## Ru5Rh in Pmm2
PBE results
cell parameter a: 2.722 angstrom
cell parameter along the b axis: 12.89 angstrom
lattice constant c: 4.719 angstrom
ρ: 12.20 g/cm^3
mean NN distance: 2.651 angstrom
shortest bond length from Ru to its first coordination sphere: 2.639 angstrom

## simple cubic Bi
PBE results
cell parameter a: 3.275 angstrom
ρ: 9.876 g/cm^3
mean NN distance: 3.275 angstrom
observed: Bi (R-3m): density = 9750 kg/m³, or 9.75 g/cm³ (at STP)

## cubic Ba$_{2}$ZrTiO$_{6}$ in Fm$\bar{3}$m
PBE results
cell parameter a: 8.242 angstrom
ρ: 6.048 g/cm^3
mean NN distance: 2.197 angstrom
shortest bond length from Zr to its first coordination sphere: 2.118 angstrom
longest center-to-vertex distance in the Zr coordination polyhedron: 2.118 angstrom

## MgGaAlSe4 in I-4, at 2 GPa
r²SCAN results
cell parameter a: 5.663 angstrom
lattice constant c: 10.66 angstrom
ρ: 4.243 g/cm^3
mean NN distance: 2.410 angstrom
shortest bond length from Ga to its first coordination sphere: 2.405 angstrom
longest center-to-vertex distance in the Ga coordination polyhedron: 2.405 angstrom